First-principles data

r2SCAN predicts that Ni$_9$Ge$_2$As [P4/mmm, No. 123] has a Ni 3d orbital occupancy per atom of 8.9, a centroid of the occupied Ni 3d PDOS (E$_F$ = 0) of -2.14 eV, a Ge 4s orbital occupancy per atom of 1.5, a centroid of the occupied Ge 4s PDOS (E$_F$ = 0) of -10.04 eV, a Ge 4p orbital occupancy per atom of 3.0 and a centroid of the occupied Ge 4p PDOS (E$_F$ = 0) of -5.13 eV.
r2SCAN predicts that La3Ni4Sn4 [Immm] has a La 5d orbital occupancy per atom of 2.1, a centroid of the occupied La 5d PDOS (E$_F$ = 0) of -2.11 eV, a La 4f orbital occupancy per atom of 0.2, a centroid of the occupied La 4f PDOS (E$_F$ = 0) of -1.38 eV, a Ni 3d orbital occupancy per atom of 8.9 and a centroid of the occupied Ni 3d PDOS (E$_F$ = 0) of -1.52 eV.
r2SCAN gives SnGa$_4$Zn$_2$ [C2/m, No. 12] a Sn 5s orbital occupancy per atom of 1.6, a centroid of the occupied Sn 5s PDOS (E$_F$ = 0) of -6.14 eV, a Sn 5p orbital occupancy per atom of 2.0 and a centroid of the occupied Sn 5p PDOS (E$_F$ = 0) of -3.78 eV.
r²SCAN+U+rVV10 gives MnSr$_2$Br$_6$ [P2$_1$/c, No. 14] a Mn 3d orbital occupancy per atom of 5.2, a centroid of the occupied Mn 3d PDOS (E$_{VBM}$ = 0) of -3.16 eV, a Br 4p orbital occupancy per atom of 5.7 and a centroid of the occupied Br 4p PDOS (E$_{VBM}$ = 0) of -1.94 eV.
r²SCAN+U+rVV10 gives C4H6CoO6 [P21/c] an O 2p orbital occupancy per atom of 4.7 and a centroid of the occupied O 2p PDOS (E$_{VBM}$ = 0) of -4.05 eV.
r²SCAN+rVV10 predicts that Ra2BiI [R-3m] has a Bi 6s orbital occupancy per atom of 1.8, a centroid of the occupied Bi 6s PDOS (E$_{VBM}$ = 0) of -8.84 eV, a Bi 6p orbital occupancy per atom of 5.0, a centroid of the occupied Bi 6p PDOS (E$_{VBM}$ = 0) of -0.41 eV, an I 5p orbital occupancy per atom of 5.8 and a centroid of the occupied I 5p PDOS (E$_{VBM}$ = 0) of -3.78 eV.
r2SCAN gives stannite SnMnCu$_2$Se$_4$ [I-42m, No. 121] a Cu 3d orbital occupancy per atom of 9.8, a centroid of the occupied Cu 3d PDOS (E$_{VBM}$ = 0) of -1.86 eV, a Mn 3d orbital occupancy per atom of 5.3, a centroid of the occupied Mn 3d PDOS (E$_{VBM}$ = 0) of -3.38 eV, a Sn 5s orbital occupancy per atom of 1.3 and a centroid of the occupied Sn 5s PDOS (E$_{VBM}$ = 0) of -8.50 eV.
r2SCAN predicts that Rh$_4$Hf$_3$Si$_4$ [Immm, No. 71] has a Hf 5d orbital occupancy per atom of 3.1, a centroid of the occupied Hf 5d PDOS (E$_F$ = 0) of -2.92 eV, a Rh 4d orbital occupancy per atom of 8.3, a centroid of the occupied Rh 4d PDOS (E$_F$ = 0) of -3.33 eV, a Si 3p orbital occupancy per atom of 2.9 and a centroid of the occupied Si 3p PDOS (E$_F$ = 0) of -4.02 eV.
r2SCAN predicts that Pd$_8$AsTe$_2$ [C2/m, No. 12] has a Te 5s orbital occupancy per atom of 1.7, a centroid of the occupied Te 5s PDOS (E$_F$ = 0) of -12.84 eV, a Te 5p orbital occupancy per atom of 4.0 and a centroid of the occupied Te 5p PDOS (E$_F$ = 0) of -5.17 eV.
r2SCAN gives Y$_8$As$_3$PS$_4$ [R-3m, No. 166] an Y 4d orbital occupancy per atom of 2.0, an As 4s orbital occupancy per atom of 1.5, a centroid of the occupied As 4s PDOS (E$_F$ = 0) of -11.45 eV, an As 4p orbital occupancy per atom of 3.9, a centroid of the occupied As 4p PDOS (E$_F$ = 0) of -3.28 eV and a P 3p orbital occupancy per atom of 4.0.
r²SCAN+rVV10 gives Ce$_2$Rb$_2$Se$_5$ [Cmce, No. 64] a Rb 4p orbital occupancy per atom of 6.0, a centroid of the occupied Rb 4p PDOS (E$_{VBM}$ = 0) of -10.70 eV, a Ce 5d orbital occupancy per atom of 2.1, a Ce 4f orbital occupancy per atom of 1.1, a centroid of the occupied Ce 4f PDOS (E$_{VBM}$ = 0) of -0.92 eV and a Se 4p orbital occupancy per atom of 4.6.
r²SCAN+rVV10 predicts that BaGa2UCl8 [Pmmm] has a U 5f orbital occupancy per atom of 2.8, a centroid of the occupied U 5f PDOS (E$_{VBM}$ = 0) of -0.96 eV, a Cl 3p orbital occupancy per atom of 5.4 and a centroid of the occupied Cl 3p PDOS (E$_{VBM}$ = 0) of -2.94 eV.
r2SCAN predicts that Na$_3$As [Fm-3m, No. 225] has an As 4s orbital occupancy per atom of 1.8, a centroid of the occupied As 4s PDOS (E$_{VBM}$ = 0) of -9.08 eV, an As 4p orbital occupancy per atom of 4.8 and a centroid of the occupied As 4p PDOS (E$_{VBM}$ = 0) of -0.96 eV.
r2SCAN gives Zn$_5$HfY$_4$ [P4/mmm, No. 123] an Y 4d orbital occupancy per atom of 2.5, a centroid of the occupied Y 4d PDOS (E$_F$ = 0) of -1.76 eV, a Hf 5d orbital occupancy per atom of 3.5, a centroid of the occupied Hf 5d PDOS (E$_F$ = 0) of -1.87 eV, a Zn 3d orbital occupancy per atom of 9.9 and a centroid of the occupied Zn 3d PDOS (E$_F$ = 0) of -7.23 eV.
r2SCAN gives Rh2TaSi [Cmcm] a Rh 4d orbital occupancy per atom of 8.3, a centroid of the occupied Rh 4d PDOS (E$_F$ = 0) of -3.41 eV, a Ta 5d orbital occupancy per atom of 3.8, a centroid of the occupied Ta 5d PDOS (E$_F$ = 0) of -3.03 eV, a Si 3p orbital occupancy per atom of 2.8 and a centroid of the occupied Si 3p PDOS (E$_F$ = 0) of -4.79 eV.
r²SCAN+rVV10 predicts that C$_{12}$H$_{12}$F$_4$I$_2$N$_2$ [P-1, No. 2] has a C 2p orbital occupancy per atom of 2.7, a centroid of the occupied C 2p PDOS (E$_{VBM}$ = 0) of -5.82 eV, a H 1s orbital occupancy per atom of 0.7, a centroid of the occupied H 1s PDOS (E$_{VBM}$ = 0) of -5.89 eV, a N 2p orbital occupancy per atom of 3.5 and a centroid of the occupied N 2p PDOS (E$_{VBM}$ = 0) of -4.90 eV.
r²SCAN+rVV10 predicts that Ag$_2$RbSbSe$_4$ [I-42m, No. 121] has a Sb 5p orbital occupancy per atom of 2.6, a Se 4p orbital occupancy per atom of 4.7 and a centroid of the occupied Se 4p PDOS (E$_{VBM}$ = 0) of -2.97 eV.
r²SCAN+U predicts that ULi$_2$Br$_6$ [C2/m, No. 12] has a U 6d orbital occupancy per atom of 2.2, a U 5f orbital occupancy per atom of 2.8, a centroid of the occupied U 5f PDOS (E$_{VBM}$ = 0) of -0.73 eV, a Br 4p orbital occupancy per atom of 5.4 and a centroid of the occupied Br 4p PDOS (E$_{VBM}$ = 0) of -1.87 eV.
r2SCAN gives Pb$_2$MgLi$_6$ [P-3m1, No. 164] a Pb 6s orbital occupancy per atom of 1.7, a centroid of the occupied Pb 6s PDOS (E$_F$ = 0) of -8.84 eV, a Pb 6p orbital occupancy per atom of 4.2 and a centroid of the occupied Pb 6p PDOS (E$_F$ = 0) of -1.99 eV.
r2SCAN gives In$_2$Pt$_2$CoSc$_5$ [P4/mbm, No. 127] a Sc 3d orbital occupancy per atom of 1.9, a centroid of the occupied Sc 3d PDOS (E$_F$ = 0) of -2.10 eV, a Co 3d orbital occupancy per atom of 7.9, a centroid of the occupied Co 3d PDOS (E$_F$ = 0) of -1.95 eV, a Pt 5d orbital occupancy per atom of 9.0 and a centroid of the occupied Pt 5d PDOS (E$_F$ = 0) of -3.99 eV.
r2SCAN gives AgCu$_2$Y$_3$ [P4/mmm, No. 123] an Y 4d orbital occupancy per atom of 2.2, a centroid of the occupied Y 4d PDOS (E$_F$ = 0) of -1.91 eV, a Cu 3d orbital occupancy per atom of 9.7, a centroid of the occupied Cu 3d PDOS (E$_F$ = 0) of -3.12 eV, an Ag 4d orbital occupancy per atom of 9.7 and a centroid of the occupied Ag 4d PDOS (E$_F$ = 0) of -5.31 eV.
r2SCAN predicts that InZr$_2$Sb$_3$ [P-4m2, No. 115] has a Zr 4d orbital occupancy per atom of 3.2, a centroid of the occupied Zr 4d PDOS (E$_F$ = 0) of -1.95 eV, an In 5s orbital occupancy per atom of 1.2, a centroid of the occupied In 5s PDOS (E$_F$ = 0) of -5.94 eV, an In 5p orbital occupancy per atom of 2.1 and a Sb 5s orbital occupancy per atom of 1.6.
r2SCAN gives Ga$_4$Au$_7$La$_3$ [C2/m, No. 12] a Ga 4s orbital occupancy per atom of 1.3, a centroid of the occupied Ga 4s PDOS (E$_F$ = 0) of -6.55 eV, a Ga 4p orbital occupancy per atom of 2.3 and a centroid of the occupied Ga 4p PDOS (E$_F$ = 0) of -3.02 eV.
r²SCAN+U gives Ba$_2$CuAs$_2$O$_8$ [C2/m, No. 12] a Ba 5p orbital occupancy per atom of 5.9, a centroid of the occupied Ba 5p PDOS (E$_{VBM}$ = 0) of -10.20 eV, a Cu 3d orbital occupancy per atom of 9.2, a centroid of the occupied Cu 3d PDOS (E$_{VBM}$ = 0) of -3.25 eV, an As 4s orbital occupancy per atom of 0.5 and a centroid of the occupied As 4s PDOS (E$_{VBM}$ = 0) of -8.03 eV.